amorphous InGaZnO₄ with a low mass density of 4.75 g cm⁻³, O atom (bonded to 1 Ga and 2 Zn; 3.27 Å from the defect) at interstitial H (charge +1; as a hydroxyl; nearest metals Zn at 2.5 Å, In at 2.6 Å, Ga at 2.6 Å, Zn at 2.6 Å and Zn at 2.8 Å); r²SCAN (remark: not checked against measurements; a learned potential made the glass; includes a lasting rearrangement of the glass; without the cell's charged background, about 0.2 eV higher per unit of positive charge; with the core hole its sign may differ); initial-state O 1s binding-energy shift (relative to its element's mean in the defect-free film): 0.11 eV; initial-state O 1s binding-energy shift (relative to the same atom without the defect): -0.11 eV
amorphous 4:2:3 indium-gallium-zinc oxide, O atom (bonded to 1 In and 2 Ga; 3.27 Å from the defect) at interstitial H (charge +1; as a hydroxyl; nearest metals Zn at 2.5 Å, Zn at 2.7 Å, Zn at 2.8 Å, In at 2.9 Å and Ga at 3.6 Å); r²SCAN (remark: not checked against measurements; a learned potential made the glass; without the cell's charged background, about 0.2 eV higher per unit of positive charge; with the core hole its sign may differ); initial-state O 1s binding-energy shift (relative to its element's mean in the defect-free film): 0.37 eV; initial-state O 1s binding-energy shift (relative to the same atom without the defect): 0.01 eV
amorphous 3:1:2 indium-gallium-zinc oxide, O atom (bonded to 1 In and 3 Zn; 2.83 Å from the defect) at interstitial H (charge -1; as a hydroxyl; nearest metals Zn at 2.3 Å, Zn at 2.5 Å, In at 2.8 Å, In at 2.8 Å and Zn at 2.9 Å); r²SCAN (remark: not checked against measurements; a learned potential made the glass; it may ionize in a larger cell; metals trap two of the electrons, and in HSE06 such forms are almost never as stable as charge +1; without the cell's charged background, about 0.2 eV higher per unit of positive charge; with the core hole its sign may differ); initial-state O 1s binding-energy shift (relative to its element's mean in the defect-free film): 0.06 eV; initial-state O 1s binding-energy shift (relative to the same atom without the defect): 0.07 eV
amorphous 2:1:2 indium-gallium-zinc oxide, O atom (neighbours Zn at 1.93 Å (which has 4 O), Zn at 1.98 Å (4 O), Zn at 2.00 Å (4 O), In at 2.11 Å (5 O); 2.29 Å from the defect) at an O vacancy (charge +2; the missing O was bonded to 1 Ga and 3 Zn; nearest metals Ga at 1.8 Å, Zn at 2.0 Å, Zn at 2.2 Å, Zn at 2.7 Å and In at 3.6 Å); r²SCAN (remark: not checked against measurements; a learned potential made the glass; without the cell's charged background, about 0.2 eV higher per unit of positive charge; with the core hole its sign may differ); initial-state O 1s binding-energy shift (relative to its element's mean in the defect-free film): 0.38 eV; initial-state O 1s binding-energy shift (relative to the same atom without the defect): 0.70 eV
amorphous In-Zn-O with In:Zn = 1:1, O atom (bonded to 4 In; 3.48 Å from the defect) at interstitial H (charge -1; as H on metal; nearest metals Zn at 1.7 Å, In at 1.8 Å, In at 3.1 Å, Zn at 3.1 Å and In at 3.3 Å); r²SCAN (remark: not checked against measurements; a learned potential made the glass; usually not the lowest form at this charge; includes a lasting rearrangement of the glass; without the cell's charged background, about 0.2 eV higher per unit of positive charge; with the core hole its sign may differ); initial-state O 1s binding-energy shift (relative to its element's mean in the defect-free film): 0.25 eV; initial-state O 1s binding-energy shift (relative to the same atom without the defect): 0.00 eV
amorphous 1:3:2 indium-gallium-zinc oxide, O atom (bonded to 3 Ga; to 3 Ga and 1 Zn without the defect; 2.71 Å from the defect) at an O vacancy holding one H (charge -1; as H on metal; the missing O was bonded to 3 Ga and 1 Zn; nearest metals Ga at 2.0 Å, Ga at 2.2 Å, Ga at 2.4 Å, Zn at 2.4 Å and Ga at 3.0 Å); r²SCAN (remark: not checked against measurements; a learned potential made the glass; it may ionize in a larger cell; metals trap two of the electrons, and in HSE06 such forms are almost never as stable as charge +1; includes a lasting rearrangement of the glass; without the cell's charged background, about 0.2 eV higher per unit of positive charge; with the core hole its sign may differ); initial-state O 1s binding-energy shift (relative to its element's mean in the defect-free film): -0.26 eV; initial-state O 1s binding-energy shift (relative to the same atom without the defect): -0.20 eV
a-Ga₂O₃, O atom (bonded to 4 Ga; to 3 Ga without the defect; 2.99 Å from the defect) at an O vacancy (charge 0; the missing O was bonded to 3 Ga; nearest metals Ga at 1.4 Å, Ga at 1.5 Å, Ga at 2.3 Å, Ga at 3.2 Å and Ga at 3.6 Å); r²SCAN (remark: not checked against measurements; a learned potential made the glass; with the core hole its sign may differ); initial-state O 1s binding-energy shift (relative to its element's mean in the defect-free film): -0.56 eV; initial-state O 1s binding-energy shift (relative to the same atom without the defect): -0.25 eV
amorphous In-Ga-Zn oxide (In:Ga:Zn = 1:1:2), O atom (bonded to 1 In and 2 Ga; 3.05 Å from the defect) at an O vacancy holding one H (charge +1; as H on metal; the missing O was bonded to 1 In, 1 Ga and 2 Zn; nearest metals In at 2.0 Å, Zn at 2.3 Å, Zn at 2.4 Å, Ga at 2.7 Å and Zn at 3.5 Å); r²SCAN (remark: not checked against measurements; a learned potential made the glass; includes a lasting rearrangement of the glass; without the cell's charged background, about 0.2 eV higher per unit of positive charge; with the core hole its sign may differ); initial-state O 1s binding-energy shift (relative to its element's mean in the defect-free film): 0.67 eV; initial-state O 1s binding-energy shift (relative to the same atom without the defect): -0.10 eV
amorphous In-Zn-O with In:Zn = 1:3, O atom (bonded to 1 In and 3 Zn; 3.30 Å from the defect) at interstitial H (charge -1; as a hydroxyl; nearest metals Zn at 2.4 Å, Zn at 2.4 Å, In at 2.5 Å, In at 2.6 Å and Zn at 3.4 Å); r²SCAN (remark: not checked against measurements; a learned potential made the glass; it may ionize in a larger cell; metals trap two of the electrons, and in HSE06 such forms are almost never as stable as charge +1; without the cell's charged background, about 0.2 eV higher per unit of positive charge; with the core hole its sign may differ); initial-state O 1s binding-energy shift (relative to its element's mean in the defect-free film): 0.27 eV; initial-state O 1s binding-energy shift (relative to the same atom without the defect): 0.06 eV
amorphous In-Ga oxide (In:Ga = 3:1), O atom (bonded to 4 In; 3.29 Å from the defect) at interstitial H (charge +1; as a hydroxyl; nearest metals In at 2.5 Å, In at 2.6 Å, In at 2.8 Å, In at 2.9 Å and In at 2.9 Å); r²SCAN (remark: not checked against measurements; a learned potential made the glass; without the cell's charged background, about 0.2 eV higher per unit of positive charge; with the core hole its sign may differ); initial-state O 1s binding-energy shift (relative to its element's mean in the defect-free film): 0.02 eV; initial-state O 1s binding-energy shift (relative to the same atom without the defect): 0.10 eV
amorphous 2:1:1 indium-gallium-zinc oxide, O atom (bonded to 3 In and 1 Ga; 3.81 Å from the defect) at an O vacancy (charge +2; the missing O was bonded to 3 In and 1 Zn; nearest metals In at 2.2 Å, In at 2.2 Å, In at 2.4 Å, Zn at 2.9 Å and In at 3.6 Å); r²SCAN (remark: not checked against measurements; a learned potential made the glass; includes a lasting rearrangement of the glass; without the cell's charged background, about 0.2 eV higher per unit of positive charge; with the core hole its sign may differ); initial-state O 1s binding-energy shift (relative to its element's mean in the defect-free film): 0.41 eV; initial-state O 1s binding-energy shift (relative to the same atom without the defect): -0.09 eV
amorphous 2:2:1 indium-gallium-zinc oxide, O atom (bonded to 2 Ga and 1 Zn; 2.74 Å from the defect) at interstitial H (charge -1; as H on metal; nearest metals Ga at 1.7 Å, Zn at 1.8 Å, Zn at 2.7 Å, Ga at 3.0 Å and Ga at 3.1 Å); r²SCAN (remark: not checked against measurements; a learned potential made the glass; usually not the lowest form at this charge; without the cell's charged background, about 0.2 eV higher per unit of positive charge; with the core hole its sign may differ); initial-state O 1s binding-energy shift (relative to its element's mean in the defect-free film): 0.01 eV; initial-state O 1s binding-energy shift (relative to the same atom without the defect): 0.01 eV
amorphous Ga-Zn-O with Ga:Zn = 1:2, O atom (bonded to 3 Zn; 2.95 Å from the defect) at interstitial H (charge -1; as a hydroxyl; nearest metals Zn at 2.4 Å, Ga at 2.4 Å, Zn at 2.4 Å, Zn at 2.7 Å and Zn at 2.7 Å); r²SCAN (remark: not checked against measurements; a learned potential made the glass; metals trap two of the electrons, and in HSE06 such forms are almost never as stable as charge +1; without the cell's charged background, about 0.2 eV higher per unit of positive charge; with the core hole its sign may differ); initial-state O 1s binding-energy shift (relative to its element's mean in the defect-free film): -0.73 eV; initial-state O 1s binding-energy shift (relative to the same atom without the defect): -0.20 eV
amorphous 1:1:4 indium-gallium-zinc oxide, O atom (bonded to 3 In; to 3 In and 1 Zn without the defect; 2.49 Å from the defect) at interstitial H (charge -1; as H on metal; nearest metals Zn at 1.6 Å, Zn at 1.8 Å, In at 2.9 Å, Zn at 3.0 Å and In at 3.3 Å); r²SCAN (remark: not checked against measurements; a learned potential made the glass; usually not the lowest form at this charge; without the cell's charged background, about 0.2 eV higher per unit of positive charge; with the core hole its sign may differ); initial-state O 1s binding-energy shift (relative to its element's mean in the defect-free film): -0.39 eV; initial-state O 1s binding-energy shift (relative to the same atom without the defect): -0.59 eV